DFT results

crystal; space group; functional; lattice constant a [Å]; b [Å]; unit-cell parameter c [Å]
InGa3Al2N6; P2; r2SCAN; 4.541; 4.540; 7.179